Computed values

GGA-PBEsol gives a (10-10)-cut slab of Ca3Mg3In2Ga (thickness ≈ 14 Å, indices referred to the ordered cell, Ba substituted for the outermost Ca) (remark: doubtful) a density of states within about 0.2 eV of the Fermi level of 0.641 states/eV per atom.
SevenNet-l3i5 (machine-learned potential) gives TaAs (No. 62) (remark: doubtful: it relaxed to a cell whose proportions differ from the given one's by over 8%) a volume of 17.7 Å³/atom.
mBJ gives a neutral Li-on-Si antisite in NaLiSiH6 (P312) (72-atom cell) a calculated widest gap near the Fermi level of 2.791 eV and a calculated gap between filled and empty levels of 0.000 eV.
HSE06 hybrid DFT gives the (11-20) surface of CsReF6 (R-3) (12.1 Å film) a largest spin moment on one atom of 1.149 μB.
GGA-PBEsol gives the LiBaP (11-20) surface (No. 187) (4.4 Å thick film) a calculated band gap of 0.00 eV.
HSE06 hybrid DFT gives Ta6Nb5 (No. 12) a density of states within about 0.4 eV of the Fermi level of 1.122 states/eV per atom.
PET-OMat-S (machine-learned potential) gives CsVAsPS7 (No. 1) a volume of 28.5 Å³/atom.
BLYP gives the CuTeSe (001) surface (No. 198) (9.4 Å thick film) a density of states within about 0.2 eV of the Fermi level of 0.713 states/eV per atom.